| Formula | Symmetry | Case | Theory | Remark | Result |
|---|---|---|---|---|---|
| TmZnSn2 | P4/nmm | - | DFT (r2SCAN) | - | net magnetization 0.4 μB per atom |
| CuSbSnS₄ | Imma | point defect Sᵢ×, pure-element reservoirs, 28-atom supercell | rMS-RPBEl | doubtful: it includes the strain energy of another functional's geometry | E_form 1.4 eV |
| CaYPt2 | P4/mmm | (110) surface, 9.8 Å film | hybrid DFT (HSE06) | - | near-Fermi-level density of states (DOS, window half-width ≈ 0.2 eV) 0.432 states/eV per atom |
| ZrPtIn₅ | P4/mmm | point defect Pd_Pt, 1 of 4 replaced | DFT (r2SCAN) | - | unit-cell parameter a 4.627 Å; lattice constant c 7.252 Å; mean dopant–neighbour distance over the 8 closest atoms 2.764 Å; atomic volume change ΔΩ/Ω0 -0.066 % |
| FeSnPb | Ima2 | - | SevenNet-l3i5 (machine-learned potential) | - | E_f 0.2 eV per atom |
| Nb₂WSi₃C₆ | P3m1 | point defect Sn_C (site 1 of 6), 1 of 24 replaced | hybrid DFT (HSE06) | - | ΔE_sub 6.6 eV |
| MnAl | Pm-3m | point defect Re_Mn, 1 of 16 replaced | DFT (r2SCAN) | - | near-Fermi-level density of states (DOS, window half-width ≈ 0.4 eV) 0.503 states/eV per atom; spin polarisation near the Fermi level -38.08 %; cell spin magnetic moment 49.01 Bohr magnetons; maximum atom-resolved spin moment 3.505 Bohr magnetons |
| MgTiCu₄ | F-43m | point defect V_Ti×, supercell of 24 atoms | HISS | - | near-Fermi-level density of states (DOS, window half-width ≈ 0.4 eV) 0.448 states/eV per atom |
| Sr₂Ag₂PBi | P3m1 | - | DFT (r2SCAN) | - | calculated band gap Eg 0.0 eV |
| MgRh₂PdB | P4/mmm | - | hybrid DFT (HSE06) | - | near-Fermi-level density of states (DOS, window half-width ≈ 0.4 eV) 0.607 states/eV per atom |
| stannite Cu₂ZnGeSe₄ | I-42m | point defect Al_Cu, 1 of 10 replaced | hybrid DFT (HSE06) | doubtful: it includes the strain energy of another functional's geometry | ΔE_sub 0.7 eV |
| FeCoPt₂(100) | I4/mmm | 7.5 Å thick film | hybrid DFT (HSE06) | - | work function 4.7 eV |
| MoVC₂ | - | (10-10) film, approximately 10 Å thick, with B on the outermost C sites | HISS | - | near-Fermi-level density of states (DOS, window half-width ≈ 0.2 eV) 0.355 states/eV per atom |
| NaMg₂AlSe₂S₂ | Fmm2 | - | DFT (PBEsol) | doubtful | directional harmonic mean hole mass ⟨1/mh*⟩⁻¹ 1.602 m0 |
| HfPt₂Ni | P4/mmm | point defect Au_Ni, 12.5% Au doping | WC | - | near-Fermi-level density of states (DOS, window half-width ≈ 0.4 eV) 0.427 states/eV per atom |
| BaTiH4 | R-3m | (11-20) surface, 6.9 Å film | hybrid DFT (HSE06) | - | work function 1.4 eV |